Calculated properties

r2SCAN+rVV10 predicts that RbCuBrCl₂ (I4/mcm) has a K_0 of 24 GPa.

r2SCAN predicts that BaPtAs (barium platinum arsenide) (P6̄m2) has a K_0 of 75 GPa.

PBE predicts that Rh2Pd2AuIn6 (P4/mmm) has a K_0 of 100 GPa.

PBE predicts that ScSF (P4/nmm) (spin-unpolarized) has a K_0 of 117 GPa.

PBE predicts that ferroelectric LiTaO₃ has a K_0 of 120 GPa. In experiments on it, the bulk modulus is 124.6 GPa (single crystal, 298 K, constant E, Reuss value from measured single-crystal elastic constants).

r2SCAN predicts that TaRu₃C (tantalum ruthenium carbide) (Pm3̄m) has a K_0 of 313 GPa.

r2SCAN predicts that ordered LiTaSe₁.₅S₀.₅ (P3m1) has a K_0 of 79 GPa.

r2SCAN+rVV10 gives Th₂O(PO₄)₂ (Cmce) a K_0 of 135 GPa.